Computed values

Formula & Symmetry & System & Theory & Atomic magnetic moment of antimony [μB] & Ω_rel [Å3] & Shortest antimony-silicon distance [angstrom] & Shortest antimony-titanium distance [angstrom] \\
\hline
Ti5Si3 & P63/mcm & Sb on Ti's site, the lowest of the inequivalent sites & r²SCAN & 0 & 4.9 & 2.69 & 3.05 \\